Computed values

Task: estimate the r2SCAN meta-GGA result for Rb₃PdF₆ (P2₁/c).
Answer: cell volume per atom 18.9 Å³ per atom

Task: estimate the r2SCAN meta-GGA result for Sc₄RuZn₃ (P4/mmm).
Answer: cell volume per atom 18.0 Å³ per atom

Task: estimate the r2SCAN meta-GGA result for VB₃ (C2/m).
Answer: cell volume per atom 7.7 Å³ per atom

Q: What does r2SCAN+U give for RaSm₂Mn₂O₇ (I4/mmm)?
A: The cell volume per atom is 13.1 Å³ per atom.

Q: What does r2SCAN meta-GGA give for Sr3Pt4Ga4 (Immm)?
A: The cell volume per atom is 22.2 Å³ per atom.

Task: estimate the r2SCAN meta-GGA result for RhV₃O₉ (C2/c).
Answer: cell volume per atom 15.1 Å³ per atom

Q: What does r2SCAN meta-GGA give for LaNiGaN (P4/nmm)?
A: The cell volume per atom is 16.1 Å³ per atom.

Q: What does r2SCAN+U give for CrZrO₄ (P1)?
A: The cell volume per atom is 11.1 Å³ per atom.

Task: estimate the r2SCAN meta-GGA result for Zn₃Ga (P2₁/m).
Answer: cell volume per atom 15.6 Å³ per atom

Task: estimate the r2SCAN meta-GGA result for Rh₇Pt₂ (P3̄1m).
Answer: cell volume per atom 14.1 Å³ per atom

Task: estimate the r2SCAN meta-GGA result for Y₃RhPd₂ (Cmmm).
Answer: cell volume per atom 20.9 Å³ per atom

Q: What does r2SCAN meta-GGA give for HfZrBiAs (P6̄m2)?
A: The cell volume per atom is 22.8 Å³ per atom.

Q: What does r2SCAN+rVV10 give for Sr2ZnBiSb (Cmc21)?
A: The cell volume per atom is 32.4 Å³ per atom.

Q: What does r2SCAN meta-GGA give for Ti3VC2As2 (P3m1)?
A: The cell volume per atom is 12.8 Å³ per atom.

Task: estimate the r2SCAN meta-GGA result for La₂Zn₅Ge₃ (Ibam).
Answer: cell volume per atom 19.4 Å³ per atom

Task: estimate the r2SCAN meta-GGA result for BaSrGa2Al2 (P4mm).
Answer: cell volume per atom 26.5 Å³ per atom

Task: estimate the r2SCAN meta-GGA result for LiSrLaF₆ (P3).
Answer: cell volume per atom 13.1 Å³ per atom

Q: What does r2SCAN meta-GGA give for YNiSiN (P4/nmm)?
A: The cell volume per atom is 13.5 Å³ per atom.

Task: estimate the r2SCAN+rVV10 result for SiOCl2 (P-1).
Answer: cell volume per atom 22.9 Å³ per atom

Q: What does r2SCAN meta-GGA give for Y₂Ir₃Si₅ (Ibam)?
A: The cell volume per atom is 16.5 Å³ per atom.

Q: What does r2SCAN+rVV10 give for Ba₆SnO₂ (C2/m)?
A: The cell volume per atom is 41.0 Å³ per atom.

Q: What does r2SCAN meta-GGA give for Sc₃Ni₈Al (R3m)?
A: The cell volume per atom is 13.0 Å³ per atom.

Task: estimate the r2SCAN+rVV10 result for Ba(NH3)2S2 (P-1).
Answer: cell volume per atom 12.9 Å³ per atom

Q: What does r2SCAN meta-GGA give for TiIr3Zn2 (Cmmm)?
A: The cell volume per atom is 13.9 Å³ per atom.